| Compound | Space group | System | Functional | Result |
|---|---|---|---|---|
| Ag₃P₁₁ | Cm | +1% equibiaxial strain in (100) | r2SCAN meta-GGA | optical transition energy (median) 4.205 eV; strain energy 1.445 meV atom⁻¹; mean biaxial stress (tension positive) 1.166 GPa |
| In4AlP4Sb | Imm2 | at 4 GPa | r2SCAN meta-GGA | optical transition energy (median) 4.480 eV |
| CuAlS₂ | R3m | - | r2SCAN meta-GGA | optical transition energy (median) 6.334 eV |
| NaLiSnTeO6 | R3 | - | DFT (PBEsol) | optical transition energy (median) 8.762 eV |
| YbI₂ | Pnnm | +1.8% [001]/[100] shear strain | r2SCAN meta-GGA | optical transition energy (median) 7.333 eV; strain energy 0.367 meV atom⁻¹; shear stress τ 0.161 GPa |
| SrPbHf₂O₆ | Imm2 | - | HSE06 hybrid DFT | optical transition energy (median) 8.418 eV |
| BaCaAl4O8 | Pm | - | EV93 | optical transition energy (median) 11.72 eV |
| Al₃BNP₃ | Cm | -1% equibiaxial strain in (010) | mBEEF | optical transition energy (median) 5.585 eV |
| Ga₂AlN₂P | Imm2 | -0.5% equibiaxial strain in (010) | DFT (PBEsol) | optical transition energy (median) 5.570 eV; strain energy 0.637 meV atom⁻¹; mean biaxial stress (tension positive) -1.418 GPa |
| ZrSe₃ | P2₁/m | - | LAK | optical transition energy (median) 4.534 eV |
| Mg₂AlBiO₆ | R3 | - | HSE06+BSE | optical transition energy (median) 8.108 eV |
| InB3N2P2 | Pmm2 | +3% biaxial strain in the (010) plane | rev-vdW-DF2 | optical transition energy (median) 1.850 eV; strain energy 40.00 meV atom⁻¹; mean biaxial stress (tension positive) 14.25 GPa |